Calculated properties

We ran DFT (r2SCAN) on the (211) surface of Cu4Si4As4SeS3 (space group Cm) (remark: may be polar) and found that its surface energy is 0.69 J/m2.
We ran r²SCAN+rVV10 on the (0001) surface of NiPt2 (space group P-3m1) and found that its surface energy is 1.53 J/m2.